Computed values

We ran r2SCANh on NaIn2I3 in Immm, No. 71 and found that its calculated electronic band gap is 2.28 eV.
We ran DFT-HSE06 on Sn3GeSi2 in P-1, No. 2 (remark: doubtful) and found that its calculated electronic band gap is 0.37 eV.
When ScS2 in C2/m, No. 12 is calculated with DFT-HSE06, the calculated electronic band gap is 2.41 eV.
When Ti4Ru3Al in P4/mmm, No. 123 is calculated with DFT-HSE06, the calculated electronic band gap is 0.00 eV.
When K3AlGa2O6 in C2/m, No. 12 is calculated with CAM-B3LYP, the calculated electronic band gap is 8.50 eV.
When CdSiN2 in I-42d (at 10 GPa) is calculated with HISS+SOC, the calculated electronic band gap is 4.08 eV.
We ran DFT-HSE06 on Hg2STe in P-4m2, No. 115 ((001) in-plane biaxial strain of +2%) and found that its calculated electronic band gap is 0.00 eV.
We ran LAK on 1T-PtSe2 in P-3m1, No. 164 ([11-20] axis strained uniaxially by +0.5%) and found that its calculated electronic band gap is 0.00 eV. In the lab, PtSe2 (1T, P-3m1) shows a band gap of 0.62 eV (film, bilayer, scanning tunneling spectroscopy).